DFT results

Within ωB97M-V/SMD//B3LYP-D4, the aqueous cleavage of the Si-O bond of Si(GeH3)3-OH (a cluster model of SiGe) by H3PO4 (3 further explicit waters, etchant at 1 mol/L, direct path with no adduct) (remark: this method missed its lab check) is found to have an E<sub>elec</sub>(RC) rel. to isolated reactants of -41.1 kJ mol⁻¹, an electronic energy of the transition state relative to the separated reactants (Si-O forms, Si-O breaks and H transfer) of 5.8 kJ/mol and an electronic energy ΔE of the product complex referenced to the free reactants of -55.4 kJ mol⁻¹. the scission by aqueous OH⁻ of the Zr–N bond in a ZrF<sub>3</sub>-NH<sub>2</sub> cluster modeling the oxidized surface of zirconium nitride (extra explicit H2O: 3, etchant: 1 mol/L, reaction type: hydrolysis) was studied in ωB97M-V/SMD//B3LYP-D4 (remark: this method missed its lab check; includes the metal's uptake of water; the metal may hold too few waters), where its E<sub>elec</sub>(RC) rel. to isolated reactants equals -263.0 kJ mol⁻¹, its transition-state electronic energy for Zr–N bond cleavage relative to separated reactants equals -219.0 kJ mol⁻¹ and its electronic energy ΔE of the product complex referenced to the free reactants equals -255.5 kJ mol⁻¹. Within ωB97M-V/SMD//B3LYP-D4, Ti–O bond cleavage in Ti(OH)<sub>3</sub>-OTi(OH)<sub>3</sub> (TiO<sub>2</sub> cluster model) by acetic acid in aqueous solution (3 extra explicit H2O, [etchant] = 1 M, incoming ligand coordinates to the metal first) (remark: this method missed its lab check; includes the metal's uptake of water; the metal may hold too few waters; forms with a further bridge, which can be much lower, were left out) is found to have an E<sub>elec</sub>(RC) rel. to isolated reactants of -88.6 kJ mol⁻¹, an electronic energy change from the separated reactants to the first transition state (forming the Ti-O bond) of -84.5 kJ mol⁻¹, a ΔE<sub>elec</sub>(separated reactants → IM1, bond unbroken, new metal-bound group other than H2O) of -100.5 kJ mol⁻¹, an electronic energy of the second transition state (hydrogen transfer) with respect to the isolated reactants of -58.9 kJ mol⁻¹, an IM2 electronic energy vs. isolated reactants (non-water ligand added to metal, target bond unbroken) of -87.0 kJ mol⁻¹ and an electronic energy ΔE of the product complex referenced to the free reactants of -51.7 kJ mol⁻¹. the aqueous cleavage of the Sn-O bond of Sn(CH3)2(OH)-OSn(OH)2CH3 (a cluster model of a tin-oxo resist) by HF with H3O⁺ (3 further explicit waters, etchant at 1 mol/L, its parts already together, a path on which the metal first binds the new group) was studied in ωB97M-V/SMD//B3LYP-D4 (remark: this method missed its lab check; includes the metal's uptake of water; the metal may hold too few waters; forms with a further bridge, which can be much lower, were left out), where its E<sub>elec</sub>(RC) rel. to isolated reactants equals -145.9 kJ mol⁻¹, its electronic energy of TS1 (Sn–F bond formation and H transfer) relative to the separated reactants equals -120.2 kJ mol⁻¹, its reaction intermediate electronic energy (bond not yet cleaved, incoming non-water group coordinated to the metal, zero at infinitely separated reactants) equals -165.3 kJ mol⁻¹, its electronic energy of the second transition state relative to the separated reactants (Sn-O forms and Sn-O breaks) equals -121.6 kJ/mol and its electronic energy ΔE of the product complex referenced to the free reactants equals -141.2 kJ mol⁻¹.